Calculated properties

| compound | space group | case | functional | remark | total magnetic moment per atom [Bohr magnetons per atom] |
|---|---|---|---|---|---|
| MgMnS2 | Cm | (010) surface, 7.3 Å film | hybrid DFT (HSE06) | not the ground state | 1.25 |
| CoFe₃ | Cmmm, No. 65 | (010) facet, 7.9 Å film | DFT (PBE) | - | 2.35 |
| Fe6ZnHgC2 | Fm-3m | - | DFT (PBEsol) | - | 0.86 |
| Co3Se4 | C2/m | - | DFT (PBEsol) | - | 0.03 |
| FeNi₃ | - | film with its surfaces parallel to the (111) planes, about 8 Å thick, with Pd for the outermost Ni | revPBE | - | 1.10 |
| L10 NiFe | P4/mmm | (110) surface, 3.5 Å film | RPBE | - | 1.81 |
| FeMnNi | I4mm, No. 107 | - | r²SCAN+rVV10 | - | 2.14 |
| Al₂FeMn | P4/mmm, No. 123 | (110) facet, 6.1 Å film | DFT (PBEsol) | - | 1.03 |
| CrFe₄S₈Ti₃ | P3̄m1, No. 164 | - | RPBE | doubtful | 0.78 |
| Co | - | film with its surfaces parallel to the (111) planes, about 14 Å thick, with Pt for the outermost Co | LDA (VWN) | - | 1.26 |
| C40 Si₂V | P6₂22, No. 180 | (0001) facet, 10.6 Å film | DFT (PBEsol) | - | 0.18 |
| CoMnMo₈Ni₄Pt₂ | I4/mmm, No. 139 | - | DFT (r2SCAN) | - | 0.11 |